DFT results

tetragonal strontium manganese phosphide SrMnP (P4/nmm), v_Sr^{0}, 24-atom cell by hybrid DFT (HSE06) => D(E) averaged from about 0.4 eV below to about 0.4 eV above EF 0.330 states/eV per atom, spin polarisation near the Fermi level -39.12 %, net spin magnetic moment per cell 17.55 Bohr magnetons, largest on-site spin moment 2.476 Bohr magnetons
triclinic Cu4Ge2SeTe5 (P1) by DFT-PBEsol => D(E) averaged from about 0.4 eV below to about 0.4 eV above EF 0.287 states/eV per atom, formation energy referenced to the Cmc21 phases of Cu2GeSe3 and Cu2GeTe3 3.685 meV atom⁻¹
monoclinic intermetallic MnFe4CoNi2 (P2/m), Co_Fe^{0} (next to 4 Fe, 4 Mn and 4 Ni), 32-atom cell by DFT-PBEsol (remark: doubtful) => D(E) averaged from about 0.4 eV below to about 0.4 eV above EF 1.146 states/eV per atom, spin polarisation near the Fermi level -4.86 %, net spin magnetic moment per cell 33.63 Bohr magnetons, largest on-site spin moment 2.328 Bohr magnetons
trigonal AlAsIn2N2 (P3m1), Se_As, 1 in 4 by MGGAC => D(E) averaged from about 0.4 eV below to about 0.4 eV above EF 0.063 states/eV per atom
cubic lanthanum tantalum oxide LaTa4O12 (Im-3m), La_i^{0}, 34-atom cell by DFT-PBEsol => D(E) averaged from about 0.4 eV below to about 0.4 eV above EF 0.135 states/eV per atom
WAs2 (C2/m) by MS-PBEl => D(E) averaged from about 0.4 eV below to about 0.4 eV above EF 0.392 states/eV per atom
Zr5S8 (C2/m), neutral Zr vacancy (site 1 of 3), 26-atom cell by DFT (r2SCAN) => D(E) averaged from about 0.4 eV below to about 0.4 eV above EF 0.345 states/eV per atom
trigonal intermetallic RhPt4Cu7 (P-3m1), Al_Pt (site 2 of 2), 25% Al by DFT-PBEsol => D(E) averaged from about 0.4 eV below to about 0.4 eV above EF 0.571 states/eV per atom
cubic intermetallic Nb3Au (Pm-3n) by DFT (r2SCAN) => D(E) averaged from about 0.4 eV below to about 0.4 eV above EF 1.153 states/eV per atom
orthorhombic Ag6Al6MoTi2W (Fmmm) by DFT (r2SCAN) => D(E) averaged from about 0.4 eV below to about 0.4 eV above EF 0.641 states/eV per atom
tetragonal hafnium palladium silicide Hf2PdSi2 (P4/mbm), Zr_Hf, 1 in 12 by SG4 => D(E) averaged from about 0.4 eV below to about 0.4 eV above EF 0.348 states/eV per atom
tetragonal intermetallic MnNi3Sn8 (P422) by DFT-PBEsol => D(E) averaged from about 0.4 eV below to about 0.4 eV above EF 0.557 states/eV per atom, spin polarisation near the Fermi level -18.22 %, largest on-site spin moment 2.424 Bohr magnetons, formation energy referenced to the I4/mcm phases of NiSn2 and MnSn2 15.93 meV atom⁻¹